HSE06 on r2SCAN geometries predicts that an O atom (bonded to 1 In and 2 Ga at 1.85 to 2.09 Å) in amorphous phase of In-Ga-Zn-O with 1:2:1 cation stoichiometry (undefected host, quenched structure no. 8) (remark: such values missed their lab check; a learned potential made the glass) has a ¹⁷O NMR quadrupolar coupling parameter C_Q of 5.46 MHz.
HSE06 hybrid DFT gives Hg replacing Mg in MgO (Fm-3m, No. 225) (spin state with total moment 1 μB for defect charge +1 and 0 μB for defect charge 0) (remark: such values missed their lab check) a photoluminescence linewidth at 0 K for recombination of a conduction-band electron with the defect in charge state +1 of 0.70 eV.
PBEsol on HSE06 geometries predicts that La on Zr's site next to interstitial H in monoclinic ZrO2 (P21/c) (charge +1, spin 1/2, about C1 symmetry, nucleus: O with 2 Zr at 2.06 to 2.13 Å, 1 O at 2.10 Å and 1 La at 2.35 Å, with the most spin) (remark: a lower, rearranged state exists) has an isotropic ¹⁷O hyperfine constant A<sub>iso</sub> of -37.3 MHz, an electron–nuclear dipolar coupling constant T for ¹⁷O (A∥ = A<sub>iso</sub> + 2T) of -67.2 MHz, an electric quadrupole interaction constant eQV_zz/h of O-17 of -6.38 MHz and a spin density integrated over the atom's Voronoi cell of 0.421 electrons.
r2SCAN + Landauer transport gives Mg solute at the fcc Rh Σ3 (112)[1-10] STGB (taking the place of rhodium atoms, 2.83 solute atoms per square nanometre) (remark: this method missed its lab check on pure metals' clean boundaries; may not be converged) an increase in resistance-area product over the clean boundary of 0.11 fΩ m², a specific resistance (resistance × area) of 0.478 fΩ m², an average reflection probability R of 52.5 % and a Landauer conductance per unit area of 1.099 ×10¹⁵ S/m².
ωB97M-V//r2SCAN+rVV10 predicts that the ligand transfer F* + BBr3 → Br* + BFBr2, which hands Br to a top Al atom (originally bonded to 5 F) on α-AlF3(01-12) at its fivefold site (1.92 nm² cell) (remark: not checked against measurements; the ligand ends on another atom) has a reaction energy from the most stable bound state found to the separated products of 1.23 eV.
r2SCAN ΔSCF on r2SCAN+rVV10 geometries gives a C atom (in C3H9Si; bonded to 3 H and Si; one of 3 alike) of the adsorbed product of the step Ge-H* + SiMe3(NMe2) → Ge-SiMe3* + HNMe2 on Ge(111), with one H on each top Ge atom (coverage 0.80 per nm²) (remark: its lab check passed, but had no case like this; the product may have lower forms) a BE(C 1s) relative to E<sub>vac</sub> of the surface prior to adsorption (single-line experimental calibration) of 288.74 eV.
r2SCAN molecular dynamics predicts that one impact of a neutral 50 eV Ar atom on one-layer-thick 2D WSe<sub>2</sub> (θ = 0°, impact parameters 1.12 Å to the topmost Se and 1.16 Å to W 1.7 Å below the top, T = 0 K, depth z positive into the slab from the highest host atom, z < 0 above it) (remark: one trajectory, not a mean) has a kinetic energy of the substrate at t = 0.8 fs of 0.00 eV, a kinetic energy of the substrate at t = 5 fs of 0.00 eV, a kinetic energy of the substrate at t = 9.2 fs of 0.00 eV, a kinetic energy of the substrate at t = 13.5 fs of 0.05 eV, a kinetic energy of the substrate at t = 18.1 fs of 0.95 eV and a kinetic energy of the substrate at t = 20.2 fs of 2.63 eV.
HISS gives Bi replacing Y in C-type Y<sub>2</sub>O<sub>3</sub> (Y site with O coordination number 6 and average bond distance 2.28 Å, supercell moment 1 μB for charge +1, 0 μB for charge 0) (remark: one charge is never the lowest (negative U)) a ΔQ (+1/0) of 1.57 amu^½ Å and a maximum ionic displacement between the +1 and 0 charge states of 0.13 Å.